First-principles data

3C-silicon carbide (space group F-43m), manganese incorporated on the silicon sublattice, μ_tot(q = 0) = 3 μB, μ_tot(q = -1) = 4 μB by DFT (r2SCAN) (remark: such values missed their lab check) → emission width at 0 K (hole capture at charge -1) 0.36 eV
diamond cubic Si (space group Fd-3m), Ge on Si's site next to Pt on Si's site, net spin 1 μB at charge +1 and 0 μB at charge 0 by DFT (r2SCAN) (remark: the spin is unsure; the pair isn't bound at some charges; such values missed their lab check) → emission width at 0 K (hole capture at charge 0) 0.09 eV
o-hafnium oxide (space group Pca21), nitrogen incorporated on the oxygen sublattice, O site with Hf coordination number 3 and average bond distance 2.10 Å, supercell moment 1 μB for charge +2, 0 μB for charge +1, metastable atomic arrangement for charge +2 by DD-r2SCAN (remark: such values missed their lab check) → emission width at 0 K (electron capture at charge +2) 0.57 eV